Simulation summary

Within rev-vdW-DF2, an ordered monolayer of the carboxylic acid C3H6O2 (R-COOH → RCOO* + H*, R = ethyl, H* on a surface anion) on wurtzite ZnO, clean (101̄0) surface (coverage 4.47 molecules nm⁻², 3 per surface cell) is found to have a mean molecule–substrate bond count of 1.33 per molecule and an average adsorbate–substrate bond length d(O–Zn) of 1.96 Å.

Within rev-vdW-DF2, an ordered monolayer of the carboxylic acid C13H10O2 (R-COOH → RCOO* + ½ H2, R = biphenyl-4-yl) on bare Cu(100) substrate (coverage 4.51 molecules nm⁻², 2 per surface cell) is found to have a mean molecule–substrate bond count of 3 per molecule and an average adsorbate–substrate bond length d(O–Cu) of 2.08 Å.